DFT results

1. tetragonal Ba3Ca (#123), neutral Ne at an interstitial site, 32-atom cell: r2SCAN density of states within about 0.4 eV of the Fermi level 1.426 states/eV per atom
2. cubic BaIrP (#198), S replacing P, 1 in 8: HSE06 density of states within about 0.4 eV of the Fermi level 0.193 states/eV per atom
3. tetragonal BaMg6Ag2 (#123), neutral Mg on the Ag site, 36-atom cell: HSE06 density of states within about 0.4 eV of the Fermi level 0.439 states/eV per atom
4. monoclinic Mg6RhPt (#12), neutral Pt on the Mg site (4-fold site), 32-atom cell: PBEsol density of states within about 0.4 eV of the Fermi level 0.351 states/eV per atom